gas-phase reaction ScBr3 → ScBr2 + Br by optB88-vdW//PBE0-D3(BJ) (remark: not checked against measurements) → reaction enthalpy at 298 K 426.8 kJ/mol
homogeneous gas-phase protolytic reaction between InCl3 and CH3OH producing In(CH3O)Cl2 and HCl by PBE0-D3(BJ)//ωB97X-D3(BJ) → enthalpy of reaction at 298 K 84.2 kJ/mol
gas-phase reaction Sn(OMe)4 + H2S → Sn(OMe)3(SH) + MeOH by PBE0-D3(BJ) (remark: not checked against measurements) → reaction enthalpy at 298 K -47.9 kJ/mol, entropy of reaction at 298 K and 1 bar 24 J/(mol K)
gas-phase reaction CuCl → Cu + Cl by rev-vdW-DF2//PBE0-D3(BJ) → reaction enthalpy at 298 K 361.9 kJ/mol
gas-phase reaction Al(N(CH3)2)(C2H5)2 → Al(N(CH3)2)(C2H5) + C2H5 by PBE0-D3(BJ) (remark: not checked against measurements) → reaction enthalpy at 298 K 303.9 kJ/mol, entropy of reaction at 298 K and 1 bar 182 J/(mol K)
gas-phase reaction CH3CH2OH + cyclo[NHSiH2NHSiH2] → CH3CH2OSiH2NHSiH2NH2, second reactant: a molecular model of a silazane ring of two Si; surface modeled: silicon nitride by PBE0-D3(BJ)//ωB97X-D3(BJ) (remark: not checked against measurements; a structure keeps a stray imaginary mode) → enthalpy of reaction at 298 K -135.9 kJ/mol
abstraction reaction SiCl4 + SiH3 → SiCl3 + SiH3Cl in the gas phase by PW6B95-D3(BJ)//ωB97X-D3(BJ) → enthalpy of reaction at 298 K -4.6 kJ/mol
gas-phase reaction Zr(NEtMe)(OMe)3 → Zr(NHMe)(OMe)3 + C2H4 by ωB97M(2)//PBE0-D3(BJ) (remark: not checked against measurements) → reaction enthalpy at 298 K 88.1 kJ/mol
gas-phase reaction AlH(CH3)Cl → Al(CH3) + HCl by RPBE//PBE0-D3(BJ) (remark: the same calculation in ωB97M-V missed its lab check) → reaction enthalpy at 298 K 248.6 kJ/mol
gas-phase reaction CoO → Co + O by PBE0-D3(BJ) (remark: not checked against measurements) → reaction enthalpy at 298 K 359.1 kJ/mol, entropy of reaction at 298 K and 1 bar 109 J/(mol K)
gas-phase ligand-exchange reaction PtF6 + BH3 → PtHF5 + BH2F by PBE0-D3(BJ)//ωB97X-D3(BJ) (remark: not checked against measurements; a species has a lower, rearranged form; strong spin-orbit coupling is left out) → enthalpy of reaction at 298 K -248.2 kJ/mol
the gas-phase reaction AlMe2Cl + HF → AlMe2F + HCl by ωB97M(2)//PBE0-D3(BJ) → reaction enthalpy at 298 K -22.8 kJ/mol
gas-phase reaction CrO2(OtBu)2 → CrO2(OH)(OtBu) + Me2C=CH2 by ωB97M-V//PBE0-D3(BJ) (remark: not checked against measurements) → reaction enthalpy at 298 K 80.1 kJ/mol, reaction Gibbs free energy at 298 K and 1 bar 22 kJ/mol, reaction Gibbs free energy at 500 K and 1 bar -19 kJ/mol, reaction Gibbs free energy at 700 K and 1 bar -60 kJ/mol
gas-phase reaction WCp2H2 + H2 → WCpH3 + CpH by PBE0-D3(BJ) (remark: not checked against measurements; a ground state's spin is unsure) → reaction enthalpy at 298 K 328.7 kJ/mol, entropy of reaction at 298 K and 1 bar 113 J/(mol K)
the gas-phase ligand exchange SnCl2 + Zn(C2H5)2 → Sn(C2H5)Cl + Zn(C2H5)Cl by CCSD(T)//ωB97X-D3(BJ) (remark: not checked against measurements) → enthalpy of reaction at 298 K -10.3 kJ/mol
gas-phase ligand exchange Cu(Me-amd) + AlH3 → CuH + AlH2(Me-amd), Me-amd: N,N'-dimethylacetamidinate by ωB97M-V//ωB97X-D3(BJ) (remark: not checked against measurements) → enthalpy of reaction at 298 K -151.7 kJ/mol, ΔrG(100 °C, 1 bar) -148.2 kJ/mol, ΔrG(200 °C, 1 bar) -147.0 kJ/mol, ΔrG(300 °C, 1 bar) -145.9 kJ/mol, ΔrG(400 °C, 1 bar) -144.8 kJ/mol